Calculated properties

r2SCAN gives Co solute at the (101̄2)[12̄10] STGB in hcp Ru (sitting substitutionally on Ru positions, solute excess counted as 5.84 solute atoms per nm²) (remark: the functionals differ on the solute's moment) a magnetic moment of the Co solute of 1.61 μB.